First-principles data

clean (110) facet of Ta, reaction MoF6 → MoF4* + F* + F* (in which further bonds part too), in-plane cell area 1.23 nm² / RPBE//r2SCAN+rVV10 (remark: r2SCAN+rVV10 missed its lab check on barriers; a higher saddle may lie on the way; a lower path may exist; from a constrained structure, not a true saddle; its electronic state is in doubt; other bonds change too; the adsorbed molecule has a nearly broken bond; the path was followed in a higher electronic state) / E_TS − E_IS, with the adsorbed state as initial state (IS) 0.03 eV
amorphous SiO2 surface with an OH density of 4.1 nm⁻², tricarbonyl(trimethylenemethane)ruthenium adsorbed on a full inhibitor layer of octylphosphonic acid (bound by OctPO3H2 + OH* → PC8H18O3* + H2O; 4.1 per nm²), A = 1.45 nm², P = 10 Pa / transition-state theory on r2SCAN+rVV10 (remark: not checked against measurements; one patch of a glass that a learned potential made; the slab has a lower form; with estimated vibrations) / log10 of the equilibrium fractional coverage of the molecular (non-dissociated) precursor state at 250 °C, ignoring its reactions -8.8
clean (110) facet of Mo, MoO2Cl2 adsorbed on a full inhibitor layer of CF3C2H4SH (bound by CF3C2H4SH → C3H4SF3* + ½ H2; 5.9 per nm²), less one molecule per cell,, in-plane cell area 1.54 nm² / optB88-vdW//r2SCAN+rVV10 (remark: not checked against measurements; it binds more strongly between the inhibitors; the reference layer relaxed to a lower form) / ΔE_ads for the molecularly adsorbed state (negative = stable) -0.52 eV
bare cubic TaN(100), distorted, MoO2Cl2 adsorbed on a full inhibitor layer of (dimethylamino)trimethylsilane (bound by SiMe3(NMe2) → SiC5H14N* + ½ H2; 1.9 per nm²), 1.54 nm² cell / rev-vdW-DF2//r2SCAN+rVV10 (remark: not checked against measurements; its electronic state is in doubt; the ideal slab's distortion is peculiar to this cell) / ΔE_ads for the molecularly adsorbed state (negative = stable) -5.10 eV
bare W(110), tetrakis(dimethylamido)hafnium adsorbed on a full inhibitor layer of hexanethiol (bound by HexSH → C6H13S* + ½ H2; 6.1 per nm²), 1.48 nm² cell, gas at 10 Pa / transition-state theory on optB88-vdW//r2SCAN+rVV10 (remark: not checked against measurements; with estimated vibrations) / log10 of the equilibrium fractional coverage of the molecular (non-dissociated) precursor state at 250 °C, ignoring its reactions -9.3
amorphous HfO2 surface with an OH density of 6.7 nm⁻², Hf(NO3)4 adsorbed on a full inhibitor layer of aniline (bound by aniline + OH* → C6H6N* + H2O; 4.2 per nm²), in-plane cell area 1.19 nm² / HSE06-D3(BJ)//r2SCAN+rVV10 (remark: not checked against measurements; one patch of a glass that a learned potential made) / ΔE_ads for the molecularly adsorbed state (negative = stable) -0.52 eV
bare (100) face of TiN, reaction [C5H7O2]* + Mo(CO)6 → [C5H7O2]Mo(CO)5* + CO at a full inhibitor layer of acetylacetone (enol) (bound by Hacac → C5H7O2* + ½ H2; 3.4 per nm²), in-plane cell area 1.78 nm² / r2SCAN+rVV10 (remark: not checked against measurements; from a constrained structure, not a true saddle) / energy of the transition state with respect to the separated reactants 3.62 eV
amorphous MoO3 with 4.1 OH per nm² (a model of molybdenum's native oxide), carrying the product of Ru(chd)(CO)3 → Ru(chd)(CO)2* + CO, reaction Ru(chd)(CO)2* + H2 → RuH(chd)(CO)2* + H* (with that H on an atom that held the fragment), in-plane cell area 1.46 nm² / r2SCAN+rVV10 (remark: not checked against measurements; a spin crossing wasn't calculated; one patch of a glass that a learned potential made; the precursor's own reaction is doubtful) / E_TS − E_IS, with the adsorbed state as initial state (IS) 0.53 eV / energy of the transition state with respect to the separated reactants 0.47 eV
amorphous Al2O3 surface with an OH density of 7.2 nm⁻², MoCl5 adsorbed on a full inhibitor layer of FC6H4NH2 (bound by FC6H4NH2 + OH* → C6H5NF* + H2O; 3.6 per nm²), in-plane cell area 1.11 nm² / transition-state theory on r2SCAN+rVV10 (remark: not checked against measurements; one patch of a glass that a learned potential made; the adsorbed precursor is ionized, so this holds only at about one per cell; the slab has a lower form; with estimated vibrations) / Arrhenius desorption activation energy of the intact molecule at 400 °C 1.05 eV / log10 of the prefactor of molecular desorption in s⁻¹ at 400 °C 16.5 / log10[k_des,mol (s⁻¹)] at 250 °C 6.4 / log10[k_des,mol (s⁻¹)] at 400 °C 8.7 / log10[k_des,mol (s⁻¹)] at 550 °C 10.1
a-Ta2O5 (4.7 OH nm⁻²) bearing O-Mo(C6H6)(C6H6·H)* from O-H* + Mo(C6H6)2 → O-Mo(C6H6)(C6H6·H)*, H2 adsorbed, in-plane cell area 1.27 nm² / r2SCAN+rVV10 (remark: one patch of a glass that a learned potential made; the slab has a lower form) / μ_cell(after adsorption) − μ_cell(before adsorption), positive for the positive end outward -0.01 e Å / zero-point energy correction to the adsorption energy 0.05 eV / ΔS_ads^harm at 250 °C, 1 bar -68 J/(mol K)
bare Ru(0001), reaction [C4H11O3Si]H* + Ru(EtCp)2 → [C4H11O3Si]Ru(EtCp)* + EtCpH (Ru(EtCp)2 = bis(ethylcyclopentadienyl)ruthenium) at a full inhibitor layer of butyltrihydroxysilane (bound by Si(nBu)(OH)3 → SiC4H11O3* + ½ H2; 5.1 per nm²), 1.57 nm² cell, gas at 10 Pa / transition-state theory on r2SCAN+rVV10 (remark: not checked against measurements; from a constrained structure, not a true saddle; the final products' energy is unknown; with estimated vibrations) / log₁₀ of the net reaction rate per surface site (s⁻¹) at 150 °C, side reactions ignored -50.6 / log₁₀ of the net reaction rate per surface site (s⁻¹) at 250 °C, side reactions ignored -41.3 / log₁₀ of the net reaction rate per surface site (s⁻¹) at 350 °C, side reactions ignored -34.9
clean (111) facet of Cu, reaction Ru(PhEt)(Et-chd) → Ru(PhEt)* + Et-chd* (Ru(PhEt)(Et-chd) = (1-ethyl-1,4-cyclohexadiene)(ethylbenzene)ruthenium), in-plane cell area 1.48 nm² / RPBE//r2SCAN+rVV10 (remark: r2SCAN+rVV10 missed its lab check on barriers; a higher saddle may lie on the way; its electronic state is in doubt; the path was followed in a higher electronic state; the saddle covers only part of the step; the saddle may be that of another motion) / E_TS − E_IS, with the adsorbed state as initial state (IS) 1.46 eV / energy of the transition state with respect to the separated reactants 2.14 eV
clean (111) facet of Rh, reaction MoOCl4 → MoCl4* + O*, in-plane cell area 0.99 nm² / r2SCAN+rVV10 (remark: this method missed its lab check on barriers; a lower path may exist; r2SCAN+rVV10's magnetism here may be an artefact) / energy of the transition state with respect to the separated reactants -3.21 eV
OH-terminated hexagonal La2O3(0001) at a coverage of 10.0 OH nm⁻², tetrakis(dimethylamido)hafnium adsorbed, in-plane cell area 1.20 nm² / r2SCAN+rVV10 (remark: not checked against measurements; includes a rearrangement of the surface; the slab has a lower form; the surface has many forms, and lower ones may exist) / ΔE_ads for the molecularly adsorbed state (negative = stable) -2.03 eV
amorphous Si3N4 with 4.3 NH2 and 4.3 NH per nm², reaction [C5H7O2]* + Ru(PhEt)(Et-chd) → [C5H7O2]Ru(PhEt)* + Et-chd (Ru(PhEt)(Et-chd) = (1-ethyl-1,4-cyclohexadiene)(ethylbenzene)ruthenium) at a full inhibitor layer of acetylacetone (enol) (bound by Hacac + NH2* → C5H7O2* + NH3; 3.4 per nm²), 1.16 nm² cell, gas at 10 Pa / transition-state theory on rev-vdW-DF2//r2SCAN+rVV10 (remark: not checked against measurements; from a constrained structure, not a true saddle; its edge-sharing tetrahedra may be unusually reactive; one patch of a glass that a learned potential made; the products lie above the transition state; the slab has a lower form; with estimated vibrations) / log10 of the reactive sticking coefficient at 250 °C -21.2
clean Cu(111) vs. amorphous HfO2 with 6.7 OH/nm², initial uptake of (cyclopentadienyl)trimethoxohafnium with no inhibitor, precursor pressure at the surface 10 Pa / transition-state theory on optB88-vdW//r2SCAN+rVV10 (no better than guessing on published processes) (remark: r2SCAN+rVV10 missed its lab check on sticking probabilities; first steps on ideal surfaces, not a film's selectivity; one patch of a glass that a learned potential made; the limits are for a further step that takes 1 s or no time; this approach missed its lab check on selectivity; uptake on HfO2 may be too high) / log10 uptake-rate ratio, Cu(111) over HfO2, at 150 °C (lower bound) -5.4 / log10 uptake-rate ratio, Cu(111) over HfO2, at 350 °C (lower bound) -7.3